Computed values

According to r2SCAN, MgGa₆SiO₁₂ (R-3) has a shear modulus of 89 GPa and a Young's modulus of 235 GPa.

At the derived from AMSET without the carriers' screening of phonons (r2SCAN's bands fitted to HSE06's, with spin-orbit coupling), and from the phonons' Boltzmann equation (r2SCAN+rVV10) level, In₂GaAlSiTe₄ (P-3m1) shows a peak figure of merit with electrons at 600 K for the lattice scaled from 300 K of 0.33.